| Crystal | Symmetry | Case | Method | Remark | Result |
|---|---|---|---|---|---|
| Al₄Ru₅W | P4/mmm | - | MS-PBEl | - | density of states within about 0.4 eV of the Fermi level 0.652 states/eV per atom |
| SnAg₃Mg₃ | P6₃/m | - | HSE06 hybrid DFT | - | density of states within about 0.4 eV of the Fermi level 0.233 states/eV per atom |
| Ca2PtAuN | P4/mmm | C substituting for N, 1 in 8 | HSE03 | - | density of states within about 0.4 eV of the Fermi level 0.359 states/eV per atom |
| Nb2AgAuIn2 | Amm2 | - | TM | - | density of states within about 0.4 eV of the Fermi level 0.898 states/eV per atom |
| 2H-Ag | - | Sb substitutional, with 5.56% antimony | DFT-LDA | - | density of states within about 0.4 eV of the Fermi level 0.288 states/eV per atom |
| InAu₂Ca | Fm3̄m | neutral antisite Ca on the Au sublattice, cell size N_atoms = 32 | AM05 | - | density of states within about 0.4 eV of the Fermi level 0.406 states/eV per atom |
| InAg₂BaSe₄ | I4̄2m | neutral Se-site vacancy, cell size N_atoms = 32 | r²SCAN+SOC | - | density of states within about 0.4 eV of the Fermi level 0.215 states/eV per atom |
| ZnRhRuTi | P4mm | neutral antisite Zn on the Ru sublattice, cell size N_atoms = 32 | SOGGA | - | density of states within about 0.4 eV of the Fermi level 0.454 states/eV per atom |
| W₄Nb₃Ta | Pmmm | substitutional Mo on the W site (next to 8 Nb), with 25% molybdenum | r²SCAN+SOC | - | density of states within about 0.4 eV of the Fermi level 0.711 states/eV per atom |
| YScInAl | P4mm | Ga substituting for In, 1 in 8 | HSE06 hybrid DFT | - | density of states within about 0.4 eV of the Fermi level 0.438 states/eV per atom |
| InRuNb₆ | Pm3̄ | substitutional Au on the Ru site, substitution level 1/4 | vdW-DF-cx | - | density of states within about 0.4 eV of the Fermi level 0.924 states/eV per atom |
| Mo₆Nb | R3̄ | - | HSE12 | - | density of states within about 0.4 eV of the Fermi level 0.386 states/eV per atom |
| NbTiHf₂N₄ | I4̄m2 | neutral N-site vacancy (next to 3 Hf, 1 Nb and 2 Ti), cell size N_atoms = 32 | GGA-PBEsol | - | density of states within about 0.4 eV of the Fermi level 0.408 states/eV per atom |
| Zr₈NO₂ | P3̄m1 | - | r²SCAN+D3(BJ) | - | density of states within about 0.4 eV of the Fermi level 0.704 states/eV per atom |
| Cr₂NiS₄ | Fd3̄m | neutral S-site vacancy, cell size N_atoms = 28 | GGA-PBEsol | doubtful | density of states within about 0.4 eV of the Fermi level 0.539 states/eV per atom; spin polarisation near the Fermi level 59.08 %; net spin moment of the cell 18.12 μB; largest spin moment on one atom 2.462 μB |
| AlIn₇Ba₂ | C222 | substitutional Hg on the In site (site 1 of 5), substitution level 1/21 | MVS | - | density of states within about 0.4 eV of the Fermi level 0.251 states/eV per atom |
| Au₅PtNi₃Sc₉ | Cm | distant pair | HSEsol | - | density of states within about 0.4 eV of the Fermi level 0.527 states/eV per atom |
| ScTi2Co3 | P4/mmm | Au substituting for Co (13-fold site), 1 in 12 | GGA-PBEsol | - | density of states within about 0.4 eV of the Fermi level 0.934 states/eV per atom; spin polarisation near the Fermi level -0.09 %; net spin moment of the cell 0.208 μB; largest spin moment on one atom 0.310 μB |
| VTa₄HfC₄ | P2/m | - | GGA-PBEsol | - | density of states within about 0.4 eV of the Fermi level 0.321 states/eV per atom |
| FeTlO3 | R-3 | - | PBEsol+SOC | not the ground state | density of states within about 0.4 eV of the Fermi level 0.395 states/eV per atom; largest spin moment on one atom 2.019 μB; largest orbital moment on one atom, in size 0.004 μB |
| Ta₂Hf₂SSe₇ | P3m1 | neutral Hf-site vacancy (site 1 of 2), cell size N_atoms = 36 | HSE06+D3(BJ) | - | density of states within about 0.4 eV of the Fermi level 0.359 states/eV per atom |
| Ni₂IrSb₆ | P3̄1m | - | optB88-vdW | - | density of states within about 0.4 eV of the Fermi level 0.343 states/eV per atom |
| Sn12Ge29As | Cm | - | vdW-DF-cx | - | density of states within about 0.4 eV of the Fermi level 0.141 states/eV per atom |
| Rh₆YSi₄ | P6̄m2 | neutral Rh-site vacancy (4-fold site), cell size N_atoms = 33 | r²SCAN+SOC | - | density of states within about 0.4 eV of the Fermi level 0.352 states/eV per atom |
| Sc₃P₂ | Pnma | substitutional As on the P site (7-fold site), substitution level 1/16 | GGA-PBEsol | - | density of states within about 0.4 eV of the Fermi level 0.757 states/eV per atom |
| FePd6Al | P4/mmm | - | r2SCAN meta-GGA | - | density of states within about 0.4 eV of the Fermi level 0.687 states/eV per atom; spin polarisation near the Fermi level -17.16 %; largest spin moment on one atom 3.577 μB |
| ThSi2-type YSi₂ | I4₁/amd | substitutional Au on the Si site, substitution level 1/20 | GGA-PBEsol | - | density of states within about 0.4 eV of the Fermi level 0.403 states/eV per atom |
| In₃S₄ | I4₁/amd | substitutional Ga on the In site (6-fold site), substitution level 1/12 | r2SCAN meta-GGA | - | density of states within about 0.4 eV of the Fermi level 0.305 states/eV per atom |
| SrPdRuGe2 | I-4m2 | neutral Ge vacancy, 25-atom cell | SCAN | - | density of states within about 0.4 eV of the Fermi level 0.442 states/eV per atom |
| AuTi₂ | I4/mmm | neutral H at an interstitial site, cell size N_atoms = 27 | HSE06 hybrid DFT | - | density of states within about 0.4 eV of the Fermi level 0.441 states/eV per atom |
| NbMo3Fe8 | P3m1 | - | r2SCAN meta-GGA | - | density of states within about 0.4 eV of the Fermi level 0.753 states/eV per atom; spin polarisation near the Fermi level 7.84 %; largest spin moment on one atom 2.740 μB |
| Ru₃Cr | Imm2 | neutral antisite Ru on the Cr sublattice, cell size N_atoms = 36 | r²SCAN+rVV10 | - | density of states within about 0.4 eV of the Fermi level 0.911 states/eV per atom |